| Formula | System | Theory | Remark | Lower limit of log_10[R_uptake(Mo(110))/R_uptake(SiO2)] at 150 °C | Lower limit of log_10[R_uptake(Mo(110))/R_uptake(SiO2)] at 250 °C | Lower limit of log_10[R_uptake(Mo(110))/R_uptake(SiO2)] at 350 °C | Upper bound on log10 of the uptake-rate ratio, Mo(110) to SiO2, at 150 °C | Upper bound on log10 of the uptake-rate ratio, Mo(110) to SiO2, at 250 °C | Upper bound on log10 of the uptake-rate ratio, Mo(110) to SiO2, at 350 °C |
|---|---|---|---|---|---|---|---|---|---|
| bare Mo(110) vs. a-SiO2 (4.1 OH/nm²) | initial uptake of bis(ethylbenzene)molybdenum after the inhibitor acetylacetone (enol) (100 Pa; a full layer wherever it stays), partial pressure of the precursor: 10 Pa | transition-state theory on optB88-vdW//r²SCAN+rVV10 (no better than guessing on published processes) | r2SCAN+rVV10 missed its lab check on sticking probabilities; first steps on ideal surfaces, not a film's selectivity; one patch of a glass that a learned potential made; the limits are for a further step that takes 1 s or no time; the slab has a lower form; this approach missed its lab check on selectivity; uptake on Mo(110) is rough; uptake on SiO2 is rough | -19.0 | -13.8 | -11.1 | -15.8 | -9.5 | -5.3 |